{"compound": "an N dangling bond (backed by two Si) with Se in place of the N near the interface of nitrided SiO2 on Si(001)", "system": "2.0 Å into the amorphous SiO2 from interface 2", "method": "DFT (r2SCAN)", "remark": "one site in one model; not checked against measurements", "passivation reaction energy (negative if exothermic) exchanging atoms with trigonal Se and N2 molecules (Fermi level at mid-gap of Si) [eV]": 0.25}